Crystal	Symmetry	Case	Theory	Theoretical band gap [eV]
Sr4Cu2N	I4/mmm	-	HSE06	0.00
HfPbSe₃Te	P3m1, trigonal	+2.4% biaxial strain in the (0001) plane, other dimensions held	r2SCAN+rVV10	0.00
Ti5Pt	Cmmm	-	rev-vdW-DF2	0.00
Co₄PtAl₅	P4/mmm, tetragonal	+3.38% shear strain between [110] and [001]	MS2	0.00